Formula	Space group	Case	Theory	Remark	Result
cubic ordered In0.25Al0.75P	P-43m, cubic	Pt at the Al position, alloy with ordered site occupancies	r2SCAN with HSE06 band edges	a charge may not be stable	upper limit of the stable charge-state range 2 e
AlSb	F-43m	I on Sb's site	DD-RSH-CAM	a further charge may be stable	upper limit of the stable charge-state range 2 e
tetragonal zinc tin oxide Zn2SnO4	P4122, tetragonal	Re at the Sn position	DD-RSH-CAM	-	upper limit of the stable charge-state range 3 e; lowest stable defect charge state 0.00 e
stibnite Sb2S3	-	Sn at the Sb position, Wyckoff position 4c, coordinated by 5 S at an average distance of 2.70 Å	HSE06	not checked against measurements	upper limit of the stable charge-state range 1 e; lowest stable defect charge state -1 e
cubic ordered AlSb0.125As0.875	F-43m, cubic	Sn at the Sb position, alloy with ordered site occupancies	HSE06	a lower state may be missing; a charge may not be stable; a further charge may be stable; not checked against measurements	upper limit of the stable charge-state range 1 e
rhombohedral BaTiO3	R3m, rhombohedral	Br at the O position	r2SCAN with HSE06 band edges	a further charge may be stable; this method missed its lab check	upper limit of the stable charge-state range 1 e; lowest stable defect charge state 0.00 e
tetragonal ordered Mg0.5Zn0.5Se	P-4m2, tetragonal	Pb at the Zn position, alloy with ordered site occupancies	DD-RSH-CAM	a further charge may be stable	upper limit of the stable charge-state range 2 e; lowest stable defect charge state 0.00 e
MgZnO2	Pmc21	Mo on Mg's site, an ordered alloy	DD-RSH-CAM	a further charge may be stable	upper limit of the stable charge-state range 4 e; lowest stable defect charge state 0.00 e
rhombohedral lead zirconium titanium oxide Pb2ZrTiO6	R3m, rhombohedral	Ir at the Pb position, site 3a, first coordination shell 9 × O, average site–O distance 2.77 Å	HSE06	a lower state may be missing; a further charge may be stable	upper limit of the stable charge-state range 4 e; lowest stable defect charge state -1 e
Al7BN8	Cm	Pb on B's site, an ordered alloy	HSE06	this method missed its lab check	upper limit of the stable charge-state range 1 e; lowest stable defect charge state -1 e
monoclinic As2Se3	P21/c, monoclinic	O interstitial defect	HSE06	a lower state may be missing; the guest may have taken a host atom's site; this method missed its lab check	upper limit of the stable charge-state range 2 e
C-type Dy2O3	-	Ag interstitial defect	r2SCAN with HSE06 band edges	a lower state may be missing; the carriers may be the host's own; a charge may not be stable; a further charge may be stable	upper limit of the stable charge-state range 3 e